Simulation summary

Q: What does HSE06 with spin–orbit coupling give for holes in AsSeS (P21)?
A: The maximum power factor per unit relaxation time (PF/τ) at 300 K is 9.8 ×10¹⁰ W/(m K² s), the maximum power factor per unit relaxation time (PF/τ) at 600 K is 22 ×10¹⁰ W/(m K² s) and the maximum power factor per unit relaxation time (PF/τ) at 900 K is 30 ×10¹⁰ W/(m K² s).

Task: estimate the r²SCAN result for CuSi2P3 (Cc) (remark: without LO-TO splitting).
Answer: top zone-centre optical mode 519 cm^-1